Calculated properties

N on O's site next to P on Si's site in ZrSiO4 (I41/amd) (charge -1, spin 1/2, about C1 symmetry, nucleus: Zr with 8 O at 2.20 to 2.32 Å, with the most spin) was studied in DFT-HSE06 (remark: hardly checked against measurements for such a metal; this charge is never the stable one; much of the isotropic part may be the PAW potential's error; the isotropic part is numerically unsure by about 3 MHz; the orbital term is left out, and may be large; the isotropic part lacks core polarization), where its A(⁹¹Zr) principal value (smallest in magnitude) equals 136 MHz, its A(⁹¹Zr) principal value (middle in magnitude) equals 136 MHz and its zirconium-91 principal hyperfine coupling (largest in magnitude) equals 218 MHz.
A complex of F on the O site and Ta on the Hf site (FO–TaHf) in ordered Hf0.5Zr0.5O2 (Pc) (polar orthorhombic phase, Hf and Zr in alternate (001) planes, charge -1, spin 1/2, on the O site with 2 Hf and 2 Zr at a mean 2.19 Å, about C1 symmetry, nucleus: Zr with 7 O at 2.04 to 2.31 Å, 3.17 Å from the atom with the most spin) was studied in DFT-HSE06 (remark: hardly checked against measurements for such a metal; this charge is never the stable one; the isotropic part is numerically unsure by about 3 MHz; the isotropic part lacks core polarization), where its A(⁹¹Zr) principal value (smallest in magnitude) equals 7.62 MHz, its A(⁹¹Zr) principal value (middle in magnitude) equals 19.8 MHz and its zirconium-91 principal hyperfine coupling (largest in magnitude) equals 21.8 MHz.